DFT results

1. Cd2SSe (I-42d): PBEsol volume 26 Å³ per atom
2. Ga3AuSc2 (P3m1): MACE-MPA-0 (machine-learned potential) volume 19 Å³ per atom